Co3NiCu2 (Cm), -2% uniaxial strain along [010] by PBE -> density of states within about 0.2 eV of the Fermi level 1.004 states/eV per atom, spin polarisation near the Fermi level -68.04 %, largest spin moment on one atom 1.665 μB, energy relative to the unstrained cell 3.178 meV/atom, uniaxial stress, positive in tension -4.508 GPa
VMo3N4 (P-3m1) by PBE -> density of states within about 0.2 eV of the Fermi level 0.442 states/eV per atom
Hf₂S (P6₃/mmc), (112̄0) plane strained biaxially by +0.75% by PW91 -> density of states within about 0.2 eV of the Fermi level 0.426 states/eV per atom
ordered Al₀.₅Ga₀.₅Sb (P4/mmm) by PBEsol -> density of states within about 0.2 eV of the Fermi level 0.544 states/eV per atom, mean Fermi velocity 8.503 10⁵ m/s